First-principles data

formula, method, remark, calculated Tauc gap [eV], refractive index n at λ = 633 nm
"a-HfO2–ZrO2–Ta2O5 (47.3 mol% HfO2, 42.9 mol% ZrO2, 9.9 mol% Ta2O5)", r2SCAN with HSE06's shift, a learned potential made the glass, 4.995, 2.141
"a-ZrO2–Y2O3 (93 mol% ZrO2, 7 mol% Y2O3)", r2SCAN with HSE06's shift, a learned potential made the glass, 5.104, 2.178
"silicon aluminum oxynitride glass (Al/(Si+Al) = 0.06, N/(N+O) = 0.38)", r2SCAN with HSE06's shift, a learned potential made the glass, 5.251, 1.666
"a-La2O3–ZrO2 (90.5 mol% La2O3, 9.5 mol% ZrO2)", r2SCAN with HSE06's shift, a learned potential made the glass, 4.851, 2.074